Calculated properties

We ran binary-encounter-Bethe (BEB) theory on Hartree-Fock orbitals with an ωB97M-V threshold on gaseous NiF(iPr-amd) (name: (N,N'-diisopropylacetamidinato)fluoronickel) (remark: not checked against measurements) and found that its Maxwellian electron-impact ionization rate coefficient at Te = 2 eV is 5.5e-16 m³/s, its Maxwellian electron-impact ionization rate coefficient at Te = 3 eV is 4e-15 m³/s, its Maxwellian electron-impact ionization rate coefficient at Te = 5 eV is 2.7e-14 m³/s and its Maxwellian electron-impact ionization rate coefficient at Te = 10 eV is 1.6e-13 m³/s. We ran binary-encounter-Bethe (BEB) theory on G0W0 levels//ωB97X-D3(BJ) on gaseous SiCl3(StBu) (name: (tert-butanethiolato)trichlorosilane) (remark: not checked against measurements) and found that its Maxwellian electron-impact ionization rate coefficient at Te = 2 eV is 5.4e-16 m³/s, its Maxwellian electron-impact ionization rate coefficient at Te = 3 eV is 5e-15 m³/s, its Maxwellian electron-impact ionization rate coefficient at Te = 5 eV is 3.6e-14 m³/s and its Maxwellian electron-impact ionization rate coefficient at Te = 10 eV is 1.9e-13 m³/s. We ran binary-encounter-Bethe (BEB) theory on G0W0 levels//ωB97X-D3(BJ) on gaseous [LiBr]2 (name: lithium bromide dimer) (remark: not checked against measurements) and found that its Maxwellian electron-impact ionization rate coefficient at Te = 2 eV is 6.3e-16 m³/s, its Maxwellian electron-impact ionization rate coefficient at Te = 3 eV is 4.8e-15 m³/s, its Maxwellian electron-impact ionization rate coefficient at Te = 5 eV is 2.7e-14 m³/s and its Maxwellian electron-impact ionization rate coefficient at Te = 10 eV is 1.2e-13 m³/s. We ran binary-encounter-Bethe (BEB) theory on G0W0 levels//ωB97X-D3(BJ) on gaseous Pd(hfac) (name: (hexafluoroacetylacetonato)palladium) (remark: not checked against measurements) and found that its Maxwellian electron-impact ionization rate coefficient at Te = 2 eV is 4e-16 m³/s, its Maxwellian electron-impact ionization rate coefficient at Te = 3 eV is 3.3e-15 m³/s, its Maxwellian electron-impact ionization rate coefficient at Te = 5 eV is 2.3e-14 m³/s and its Maxwellian electron-impact ionization rate coefficient at Te = 10 eV is 1.3e-13 m³/s. We ran binary-encounter-Bethe (BEB) theory on G0W0 levels//ωB97X-D3(BJ) on gaseous OsO3F (name: fluorotrioxoosmium) (remark: not checked against measurements) and found that its Maxwellian electron-impact ionization rate coefficient at Te = 2 eV is 8.3e-17 m³/s, its Maxwellian electron-impact ionization rate coefficient at Te = 3 eV is 9.1e-16 m³/s, its Maxwellian electron-impact ionization rate coefficient at Te = 5 eV is 7.8e-15 m³/s and its Maxwellian electron-impact ionization rate coefficient at Te = 10 eV is 5.1e-14 m³/s. We ran binary-encounter-Bethe (BEB) theory on G0W0 levels//ωB97X-D3(BJ) on gaseous SnCl3Br (name: bromotrichlorotin) (remark: not checked against measurements) and found that its Maxwellian electron-impact ionization rate coefficient at Te = 2 eV is 2.9e-16 m³/s, its Maxwellian electron-impact ionization rate coefficient at Te = 3 eV is 3e-15 m³/s, its Maxwellian electron-impact ionization rate coefficient at Te = 5 eV is 2.3e-14 m³/s and its Maxwellian electron-impact ionization rate coefficient at Te = 10 eV is 1.2e-13 m³/s. We ran binary-encounter-Bethe (BEB) theory on G0W0 levels//ωB97X-D3(BJ) on gaseous Ir(OMe)2 (name: dimethoxoiridium) (remark: not checked against measurements; a ground state's spin is unsure) and found that its Maxwellian electron-impact ionization rate coefficient at Te = 2 eV is 9.5e-16 m³/s, its Maxwellian electron-impact ionization rate coefficient at Te = 3 eV is 5.7e-15 m³/s, its Maxwellian electron-impact ionization rate coefficient at Te = 5 eV is 3e-14 m³/s and its Maxwellian electron-impact ionization rate coefficient at Te = 10 eV is 1.3e-13 m³/s. When gaseous AsH(CF3) (name: hydrido(trifluoromethyl)arsenic) is calculated with binary-encounter-Bethe (BEB) theory on G0W0 levels//ωB97X-D3(BJ) (remark: not checked against measurements), the Maxwellian electron-impact ionization rate coefficient at Te = 2 eV is 1.5e-16 m³/s, the Maxwellian electron-impact ionization rate coefficient at Te = 3 eV is 1.3e-15 m³/s, the Maxwellian electron-impact ionization rate coefficient at Te = 5 eV is 8.8e-15 m³/s and the Maxwellian electron-impact ionization rate coefficient at Te = 10 eV is 5.1e-14 m³/s. We ran binary-encounter-Bethe (BEB) theory on G0W0 levels//ωB97X-D3(BJ) on gaseous CrI2 (name: chromium diiodide) (remark: not checked against measurements) and found that its Maxwellian electron-impact ionization rate coefficient at Te = 2 eV is 8e-16 m³/s, its Maxwellian electron-impact ionization rate coefficient at Te = 3 eV is 5.7e-15 m³/s, its Maxwellian electron-impact ionization rate coefficient at Te = 5 eV is 3.1e-14 m³/s and its Maxwellian electron-impact ionization rate coefficient at Te = 10 eV is 1.3e-13 m³/s. When gaseous Ta(NtBu) (name: (tert-butylimido)tantalum) is calculated with binary-encounter-Bethe (BEB) theory on Hartree-Fock orbitals with an ωB97M-V threshold (remark: not checked against measurements; its ionization threshold is unsure), the Maxwellian electron-impact ionization rate coefficient at Te = 2 eV is 1.8e-15 m³/s, the Maxwellian electron-impact ionization rate coefficient at Te = 3 eV is 9e-15 m³/s and the Maxwellian electron-impact ionization rate coefficient at Te = 5 eV is 4e-14 m³/s. When gaseous Mg(EtCp)F (name: (ethylcyclopentadienyl)fluoromagnesium) is calculated with binary-encounter-Bethe (BEB) theory on Hartree-Fock orbitals with an ωB97M-V threshold (remark: not checked against measurements), the Maxwellian electron-impact ionization rate coefficient at Te = 2 eV is 5.7e-16 m³/s, the Maxwellian electron-impact ionization rate coefficient at Te = 3 eV is 3.9e-15 m³/s, the Maxwellian electron-impact ionization rate coefficient at Te = 5 eV is 2.3e-14 m³/s and the Maxwellian electron-impact ionization rate coefficient at Te = 10 eV is 1.2e-13 m³/s. When gaseous AsHEt (name: ethylhydridoarsenic) is calculated with binary-encounter-Bethe (BEB) theory on G0W0 levels//ωB97X-D3(BJ) (remark: not checked against measurements), the Maxwellian electron-impact ionization rate coefficient at Te = 2 eV is 4.5e-16 m³/s, the Maxwellian electron-impact ionization rate coefficient at Te = 3 eV is 3.2e-15 m³/s, the Maxwellian electron-impact ionization rate coefficient at Te = 5 eV is 1.8e-14 m³/s and the Maxwellian electron-impact ionization rate coefficient at Te = 10 eV is 8.5e-14 m³/s. When gaseous GeH2F (name: fluorogermyl radical) is calculated with binary-encounter-Bethe (BEB) theory on G0W0 levels//ωB97X-D3(BJ) (remark: not checked against measurements), the Maxwellian electron-impact ionization rate coefficient at Te = 2 eV is 1.4e-16 m³/s, the Maxwellian electron-impact ionization rate coefficient at Te = 3 eV is 1e-15 m³/s, the Maxwellian electron-impact ionization rate coefficient at Te = 5 eV is 6.7e-15 m³/s and the Maxwellian electron-impact ionization rate coefficient at Te = 10 eV is 3.5e-14 m³/s. We ran binary-encounter-Bethe (BEB) theory on G0W0 levels//ωB97X-D3(BJ) on gaseous V(OMe)2 (name: dimethoxovanadium) (remark: not checked against measurements) and found that its Maxwellian electron-impact ionization rate coefficient at Te = 2 eV is 5.9e-16 m³/s, its Maxwellian electron-impact ionization rate coefficient at Te = 3 eV is 3.8e-15 m³/s, its Maxwellian electron-impact ionization rate coefficient at Te = 5 eV is 2.1e-14 m³/s and its Maxwellian electron-impact ionization rate coefficient at Te = 10 eV is 1e-13 m³/s. When gaseous GeF2Br2 (name: dibromodifluorogermane) is calculated with binary-encounter-Bethe (BEB) theory on G0W0 levels//ωB97X-D3(BJ) (remark: not checked against measurements), the Maxwellian electron-impact ionization rate coefficient at Te = 2 eV is 1.8e-16 m³/s, the Maxwellian electron-impact ionization rate coefficient at Te = 3 eV is 1.8e-15 m³/s, the Maxwellian electron-impact ionization rate coefficient at Te = 5 eV is 1.4e-14 m³/s and the Maxwellian electron-impact ionization rate coefficient at Te = 10 eV is 8e-14 m³/s. We ran binary-encounter-Bethe (BEB) theory on Hartree-Fock orbitals with an ωB97M-V threshold on gaseous Ta(NtBu)(NEtMe) (name: (tert-butylimido)(ethylmethylamido)tantalum) (remark: not checked against measurements) and found that its Maxwellian electron-impact ionization rate coefficient at Te = 2 eV is 2.7e-15 m³/s, its Maxwellian electron-impact ionization rate coefficient at Te = 3 eV is 1.2e-14 m³/s and its Maxwellian electron-impact ionization rate coefficient at Te = 5 eV is 5.3e-14 m³/s. We ran binary-encounter-Bethe (BEB) theory on G0W0 levels//ωB97X-D3(BJ) on gaseous GaCl2(NiPr2) (name: dichloro(diisopropylamido)gallium) (remark: not checked against measurements) and found that its Maxwellian electron-impact ionization rate coefficient at Te = 2 eV is 5.7e-16 m³/s, its Maxwellian electron-impact ionization rate coefficient at Te = 3 eV is 5.1e-15 m³/s, its Maxwellian electron-impact ionization rate coefficient at Te = 5 eV is 3.6e-14 m³/s and its Maxwellian electron-impact ionization rate coefficient at Te = 10 eV is 1.9e-13 m³/s. When gaseous In(NH2)(NHtBu)2 (name: amidobis(tert-butylamido)indium) is calculated with binary-encounter-Bethe (BEB) theory on G0W0 levels//ωB97X-D3(BJ) (remark: not checked against measurements), the Maxwellian electron-impact ionization rate coefficient at Te = 2 eV is 1.1e-15 m³/s, the Maxwellian electron-impact ionization rate coefficient at Te = 3 eV is 8.1e-15 m³/s, the Maxwellian electron-impact ionization rate coefficient at Te = 5 eV is 5e-14 m³/s and the Maxwellian electron-impact ionization rate coefficient at Te = 10 eV is 2.5e-13 m³/s. When gaseous Ge(OAc)2 (name: bis(acetato)germanium) is calculated with binary-encounter-Bethe (BEB) theory on G0W0 levels//ωB97X-D3(BJ) (remark: not checked against measurements), the Maxwellian electron-impact ionization rate coefficient at Te = 2 eV is 3.1e-16 m³/s, the Maxwellian electron-impact ionization rate coefficient at Te = 3 eV is 2.8e-15 m³/s, the Maxwellian electron-impact ionization rate coefficient at Te = 5 eV is 2e-14 m³/s and the Maxwellian electron-impact ionization rate coefficient at Te = 10 eV is 1.1e-13 m³/s. When gaseous ScH2 (name: scandium dihydride) is calculated with binary-encounter-Bethe (BEB) theory on G0W0 levels//ωB97X-D3(BJ) (remark: not checked against measurements), the Maxwellian electron-impact ionization rate coefficient at Te = 2 eV is 7.9e-16 m³/s, the Maxwellian electron-impact ionization rate coefficient at Te = 3 eV is 4.1e-15 m³/s, the Maxwellian electron-impact ionization rate coefficient at Te = 5 eV is 1.8e-14 m³/s and the Maxwellian electron-impact ionization rate coefficient at Te = 10 eV is 6.4e-14 m³/s. When gaseous GeCl(OH)2 (name: chlorodihydroxogermanium) is calculated with binary-encounter-Bethe (BEB) theory on G0W0 levels//ωB97X-D3(BJ) (remark: not checked against measurements), the Maxwellian electron-impact ionization rate coefficient at Te = 2 eV is 2e-16 m³/s, the Maxwellian electron-impact ionization rate coefficient at Te = 3 eV is 1.8e-15 m³/s, the Maxwellian electron-impact ionization rate coefficient at Te = 5 eV is 1.2e-14 m³/s and the Maxwellian electron-impact ionization rate coefficient at Te = 10 eV is 6.8e-14 m³/s. When gaseous IrO2Cl (name: chlorodioxoiridium) is calculated with binary-encounter-Bethe (BEB) theory on G0W0 levels//ωB97X-D3(BJ) (remark: not checked against measurements), the Maxwellian electron-impact ionization rate coefficient at Te = 2 eV is 1.6e-16 m³/s, the Maxwellian electron-impact ionization rate coefficient at Te = 3 eV is 1.6e-15 m³/s, the Maxwellian electron-impact ionization rate coefficient at Te = 5 eV is 1.2e-14 m³/s and the Maxwellian electron-impact ionization rate coefficient at Te = 10 eV is 6.9e-14 m³/s. We ran binary-encounter-Bethe (BEB) theory on G0W0 levels//ωB97X-D3(BJ) on gaseous SiMe2(NHSiMe3) (name: dimethyl(trimethylsilylamido)silicon) (remark: not checked against measurements) and found that its Maxwellian electron-impact ionization rate coefficient at Te = 2 eV is 1e-15 m³/s, its Maxwellian electron-impact ionization rate coefficient at Te = 3 eV is 6.6e-15 m³/s, its Maxwellian electron-impact ionization rate coefficient at Te = 5 eV is 3.9e-14 m³/s and its Maxwellian electron-impact ionization rate coefficient at Te = 10 eV is 1.9e-13 m³/s. When gaseous NbFCl (name: chlorofluoroniobium) is calculated with binary-encounter-Bethe (BEB) theory on G0W0 levels//ωB97X-D3(BJ) (remark: not checked against measurements), the Maxwellian electron-impact ionization rate coefficient at Te = 2 eV is 4.7e-16 m³/s, the Maxwellian electron-impact ionization rate coefficient at Te = 3 eV is 3.1e-15 m³/s, the Maxwellian electron-impact ionization rate coefficient at Te = 5 eV is 1.7e-14 m³/s and the Maxwellian electron-impact ionization rate coefficient at Te = 10 eV is 7.7e-14 m³/s. We ran binary-encounter-Bethe (BEB) theory on G0W0 levels//ωB97X-D3(BJ) on gaseous ZnCl(hfac) (name: chloro(hexafluoroacetylacetonato)zinc) (remark: not checked against measurements) and found that its Maxwellian electron-impact ionization rate coefficient at Te = 2 eV is 2.1e-16 m³/s, its Maxwellian electron-impact ionization rate coefficient at Te = 3 eV is 2.1e-15 m³/s, its Maxwellian electron-impact ionization rate coefficient at Te = 5 eV is 1.7e-14 m³/s and its Maxwellian electron-impact ionization rate coefficient at Te = 10 eV is 1.1e-13 m³/s. When gaseous OsF6 (name: osmium hexafluoride) is calculated with binary-encounter-Bethe (BEB) theory on G0W0 levels//ωB97X-D3(BJ) (remark: not checked against measurements), the Maxwellian electron-impact ionization rate coefficient at Te = 2 eV is 2.9e-17 m³/s, the Maxwellian electron-impact ionization rate coefficient at Te = 3 eV is 4.8e-16 m³/s, the Maxwellian electron-impact ionization rate coefficient at Te = 5 eV is 5.6e-15 m³/s and the Maxwellian electron-impact ionization rate coefficient at Te = 10 eV is 4.6e-14 m³/s. When gaseous TaEtCl (name: chloro(ethyl)tantalum) is calculated with binary-encounter-Bethe (BEB) theory on G0W0 levels//ωB97X-D3(BJ) (remark: not checked against measurements; a ground state's spin is unsure), the Maxwellian electron-impact ionization rate coefficient at Te = 2 eV is 1.4e-15 m³/s, the Maxwellian electron-impact ionization rate coefficient at Te = 3 eV is 7.5e-15 m³/s, the Maxwellian electron-impact ionization rate coefficient at Te = 5 eV is 3.4e-14 m³/s and the Maxwellian electron-impact ionization rate coefficient at Te = 10 eV is 1.4e-13 m³/s. We ran binary-encounter-Bethe (BEB) theory on G0W0 levels//ωB97X-D3(BJ) on gaseous Ru(allyl) (name: (allyl)ruthenium) (remark: not checked against measurements) and found that its Maxwellian electron-impact ionization rate coefficient at Te = 2 eV is 2e-15 m³/s, its Maxwellian electron-impact ionization rate coefficient at Te = 3 eV is 9.9e-15 m³/s, its Maxwellian electron-impact ionization rate coefficient at Te = 5 eV is 4.3e-14 m³/s and its Maxwellian electron-impact ionization rate coefficient at Te = 10 eV is 1.6e-13 m³/s. We ran binary-encounter-Bethe (BEB) theory on G0W0 levels//ωB97X-D3(BJ) on gaseous SeBr(NH2) (name: amidobromoselenium) (remark: not checked against measurements) and found that its Maxwellian electron-impact ionization rate coefficient at Te = 2 eV is 5.4e-16 m³/s, its Maxwellian electron-impact ionization rate coefficient at Te = 3 eV is 3.8e-15 m³/s, its Maxwellian electron-impact ionization rate coefficient at Te = 5 eV is 2.1e-14 m³/s and its Maxwellian electron-impact ionization rate coefficient at Te = 10 eV is 9.6e-14 m³/s. We ran binary-encounter-Bethe (BEB) theory on G0W0 levels//ωB97X-D3(BJ) on gaseous ReO2(NH2) (name: amidodioxorhenium) (remark: not checked against measurements) and found that its Maxwellian electron-impact ionization rate coefficient at Te = 2 eV is 3.1e-16 m³/s, its Maxwellian electron-impact ionization rate coefficient at Te = 3 eV is 2.3e-15 m³/s, its Maxwellian electron-impact ionization rate coefficient at Te = 5 eV is 1.4e-14 m³/s and its Maxwellian electron-impact ionization rate coefficient at Te = 10 eV is 7.3e-14 m³/s. We ran binary-encounter-Bethe (BEB) theory on G0W0 levels//ωB97X-D3(BJ) on gaseous TiHCl2 (name: dichlorohydridotitanium) (remark: not checked against measurements) and found that its Maxwellian electron-impact ionization rate coefficient at Te = 2 eV is 2.2e-16 m³/s, its Maxwellian electron-impact ionization rate coefficient at Te = 3 eV is 2.1e-15 m³/s, its Maxwellian electron-impact ionization rate coefficient at Te = 5 eV is 1.5e-14 m³/s and its Maxwellian electron-impact ionization rate coefficient at Te = 10 eV is 7.8e-14 m³/s. When gaseous TaMe5 (name: pentamethyltantalum) is calculated with binary-encounter-Bethe (BEB) theory on G0W0 levels//ωB97X-D3(BJ) (remark: not checked against measurements), the Maxwellian electron-impact ionization rate coefficient at Te = 2 eV is 7.3e-16 m³/s, the Maxwellian electron-impact ionization rate coefficient at Te = 3 eV is 5.7e-15 m³/s, the Maxwellian electron-impact ionization rate coefficient at Te = 5 eV is 3.5e-14 m³/s and the Maxwellian electron-impact ionization rate coefficient at Te = 10 eV is 1.7e-13 m³/s.